Simulation summary

r2SCAN+SOC run on CaNbPd6 [P4/mmm] (remark: doubtful) finished: density of electronic states g(E) within roughly 0.4 eV on either side of the Fermi level = 0.394 states/eV per atom
AM05 run on elpasolite Rb2NaVF6, neutral native Na interstitial (Na(i)), supercell size: 30 atoms finished: density of electronic states g(E) within roughly 0.4 eV on either side of the Fermi level = 0.397 states/eV per atom, spin polarization ratio near the Fermi energy = 100 %, total magnetic moment per cell = 7 μ_B, largest local spin magnetic moment μ_spin = 2.211 μ_B
r2SCAN+D3(BJ) run on 1T-TaS2 [P-3m1], Ni-on-Ta substitution (NiTa), 1 out of 9 (remark: doubtful) finished: density of electronic states g(E) within roughly 0.4 eV on either side of the Fermi level = 0.382 states/eV per atom, total magnetic moment per cell = 2.121 μ_B, largest local spin magnetic moment μ_spin = 1.331 μ_B
HISS run on Co4InSe8 [F-43m] finished: density of electronic states g(E) within roughly 0.4 eV on either side of the Fermi level = 0.295 states/eV per atom